Within RS-DDH, YSc2Ga2N5 [I4/mmm] is found to have a theoretical energy gap of 0.9 eV. CrB-type YGe was studied in DFT (LDA), where its average DOS within approximately ±0.2 eV of the Fermi level equals 0.521 states/eV per atom and its average vF equals 4.429 10⁵ m/s. Al3AsSb2 [I-4m2] (biaxially strained by -1.2% in the (001) plane) was studied in DFT-r2SCAN, where its theoretical energy gap equals 1.3 eV. Within DFT-PBEsol, Pt2CdB [P-3m1] is found to have a lowest zone-center optical phonon frequency (negative if imaginary) of 71.16 cm⁻¹.